DFT results

Q: What does ωB97M(2) with measured sublimation enthalpies give for the reaction MoCp2Cl2(g) + 2 CH3CH2OH(g) → Mo(s) + 2 CpH(g) + 2 CH3CHO(g) + 2 HCl(g) (remark: the same calculation in ωB97M-V missed its lab check)?
A: The enthalpy change of the reaction at 298 K is 2.69 eV.